r²SCAN gives CrMn2B4 (#71) a formation energy from the elements of -0.42 eV/atom.
r²SCAN predicts that Co3Ni13 (#38) has a formation energy from the elements of 0.03 eV/atom.
r²SCAN gives dugganite-type Pb3Zn3V2TeO14 a shear modulus of 24 GPa and a Young's modulus (Y) of 63 GPa.
r²SCAN gives Ti4NbIn3 (#65) a bulk modulus K of 120 GPa.
r²SCAN predicts that MgPd8 (#139) has a shear modulus of 53 GPa and a Young's modulus (Y) of 143 GPa.
r²SCAN gives Sr3VO6 (#2) a V/N of 15.5 A^3/atom.
HSE06 gives Pd2AuIn2 (#36) a calculated energy gap of 0.00 eV.
HSE06 predicts that K2Sr3I8 (#12) has a calculated energy gap of 5.06 eV.
r²SCAN predicts that BaP8(001) surface (#2) has an E_surf of 0.53 J/m2.
r²SCAN predicts that RaSn (#63) has a formation energy from the elements of -0.71 eV/atom.
r²SCAN predicts that SrPd3Zn2 (#191) has a shear modulus of 49 GPa and a Young's modulus (Y) of 126 GPa.
the relaxation of a second structure type (r2SCAN) predicts that half-Heusler ZrNiSn has a DFT bandgap change ΔE_g on going to the ZrBeSi-type phase of -0.61 eV and a volume difference of the ZrBeSi-type polymorph relative to the original structure of -5.8 %.
r²SCAN predicts that Fe5Co4Ge(010) surface (#12) has an E_surf of 2.41 J/m2.
PBEsol predicts that Ti2PbC MAX phase has a shear modulus of 83 GPa and a Young's modulus (Y) of 205 GPa.
HSE06 gives AgPt2Se3 (#164) a formation energy from the elements of -0.43 eV/atom.
the RPA on formation and cohesion (on r2SCAN's orbitals) predicts that NaBiSe2 (#166) has an ACFDT-RPA formation energy of -0.85 eV/atom and a RPA atomization energy per atom of 2.91 eV/atom.
r2SCAN+rVV10 gives Ba3(AsO4)2 (#166) a bulk modulus K of 84 GPa.
r²SCAN predicts that Mg4TeSe2S(102) surface (#121) has an E_surf of 0.51 J/m2.
r2SCAN+DMFT at 600 K, paramagnetic predicts that Ta4N5 (#87) has a DMFT mass renormalization of 1.05, a DMFT Sommerfeld coefficient C_el/T per formula unit of 3.2 mJ/(mol K²), an instantaneous on-site magnetic moment m_inst (DMFT) of 1.512 μ_B, a long-time local moment from DMFT of 0.02 μ_B and a PM-state E_gap (DMFT) of 0.0 eV.
r²SCAN gives Ce3OsSi (#69) a formation energy from the elements of -0.42 eV/atom.
r²SCAN gives MnNiRhSn(110) surface (#216) a workfunction of 4.49 eV.
r²SCAN gives ZnAl2GeN4(010) surface (#31) an ionisation energy of 5.47 eV.
r²SCAN predicts that Ta2O5 (#5) has a formation energy from the elements of -2.68 eV/atom. When Ta2O5 (phase not stated) is measured, the formation enthalpy is -2090.9 kJ/mol (298 K).
revTPSS predicts that Ti3Mn2Ag (#123) has a formation energy from the elements of -0.21 eV/atom.